Computed values

Formula, Space group, Method, Mean distance from C to its 4 nearest neighbours [Å]
SnGe4CSi2, "P1, #1", r2SCAN meta-GGA, 2.047